Simulation summary

crystal  symmetry  case  method  remark  result  lab value
rhombohedral Ba<sub>4</sub>MgS<sub>5</sub>  R-3m, No. 166  -  DFT (PBEsol)  -  volume 29 Å³ per atom  -
cubic PtAg<sub>3</sub>  Pm-3m, No. 221  external pressure of 2 GPa  DFT (r2SCAN)  -  volume 16 Å³ per atom  -
tetragonal RuCu<sub>2</sub>Al<sub>3</sub>  P4/mmm, No. 123  -  r2SCAN+rVV10+SOC  -  density of states within about 0.2 eV of the Fermi level 0.177 states/eV per atom  -
rhombohedral LaYBi<sub>2</sub>  R-3m, No. 166  ε<sub>biax</sub> = +0.5% in the (10-10) plane  DFT (PBEsol)  without LO-TO splitting  top optical phonon 156 cm⁻¹  -
hexagonal MoAlB<sub>4</sub>  P6/mmm, No. 191  -  rSCAN  -  energy of formation -0.2 eV per atom  -
tetragonal NaLiSeO<sub>4</sub>  I-4, No. 82  -  HSE06+BSE  -  binding energy of the lowest direct exciton 3.007 eV; energy of the lowest bright exciton 4.857 eV; refractive index at 589 nm with excitons 1.621  -
monoclinic Ag<sub>2</sub>InGaF<sub>6</sub>  C2/m, No. 12  -  DFT (r2SCAN)  -  lowest optical phonon at the zone centre (negative if imaginary) 21.06 cm⁻¹  -
chalcopyrite CuTlTe<sub>2</sub>  -  -  DFT (PBEsol)  -  volume 31 Å³ per atom  -
trigonal SrLa  P-3m1, No. 164  -  r2SCAN+SOC  -  volume 46 Å³ per atom  -
hexagonal Ni<sub>6</sub>InSb  P-6m2, No. 187  -  PBEsol+SOC  -  density of states within about 0.4 eV of the Fermi level 0.899 states/eV per atom  -
orthorhombic HfCoCuAl  Pmm2, No. 25  -  DFT (PBEsol)  -  bulk modulus 148 GPa  -
Si2CGe  Fmm2  -  hybrid DFT (HSE06)  -  volume 16 Å³ per atom  -
orthorhombic Ag<sub>3</sub>Sb  Pmmn, No. 59  ε<sub>biax</sub> = +0.75% in the (010) plane  LDA (VWN)  -  density of states within about 0.2 eV of the Fermi level 0.242 states/eV per atom  -
monoclinic Tl<sub>2</sub>In<sub>3</sub>P<sub>3</sub>S<sub>3</sub>  Pm, No. 6  -  rSCAN  doubtful: it includes the strain energy of another functional's geometry  energy of formation -0.3 eV per atom  -
tetragonal YCuP<sub>2</sub>  I-4m2, No. 119  -  DFT (r2SCAN)  -  density of states within about 0.2 eV of the Fermi level 0.208 states/eV per atom; mean Fermi velocity 4.871 10⁵ m/s  -
monoclinic MgPbCdSnTe<sub>4</sub>  P2/m, No. 10  -  DFT (PBEsol)  -  volume 29 Å³ per atom  -
rhombohedral InSbO<sub>3</sub>  R3m, No. 160  -  DFT (r2SCAN)  -  mean electron mass 0.47 electron masses  -
rhombohedral BaB<sub>2</sub>HfO<sub>6</sub>  R-3, No. 148  +2% [11-20] uniaxial strain  MACE-MPA-0+D3(BJ) (machine-learned potential)  -  energy relative to the unstrained cell 2.753 meV/atom; uniaxial stress, positive in tension 3.404 GPa  -
Rh4NiPtAl6  I4/mmm  -  HSE03  -  volume 13 Å³ per atom  -
MgNiO2  I41/amd  -  OFR2  not the ground state  volume 9 Å³ per atom  -
tetragonal GeSi<sub>4</sub>  I-4m2, No. 119  external pressure of 1.5 GPa  DFT (PBEsol)  -  calculated band gap 0.4 eV  Si0.8Ge0.2 (alloy, amorphous): optical gap = 1.62 eV (film, hydrogenated (a-Si1-xGex:H), glow discharge)
tetragonal Be<sub>5</sub>Se<sub>2</sub>Te<sub>3</sub>  I-4m2, No. 119  -  TM  -  energy of formation -0.5 eV per atom  -
rhombohedral Lu<sub>2</sub>PtAl<sub>3</sub>  R-3m, No. 166  -  HSEsol  -  density of states within about 0.2 eV of the Fermi level 0.487 states/eV per atom  -
orthorhombic Na<sub>6</sub>TePo<sub>2</sub>  Immm, No. 71  -  optB88-vdW  -  energy of formation -0.9 eV per atom  -